Computed values

ZrO₂:Gd (Pca2₁, 12.5% cation-site substitution, 3.12% of O sites vacant for charge balance), (001) film, biaxial strain ε = +2%, one quasi-random cation arrangement in a Zr₂₈Gd₄O₆₂ cell / r2SCAN+rVV10 (remark: a more distorted form of the stress-free polar phase is lower) / average transverse effective charge Z*T of Gd: 4.03 e / average transverse effective charge Z*T of Zr: 5.29 e / average transverse effective charge Z*T of O: -2.65 e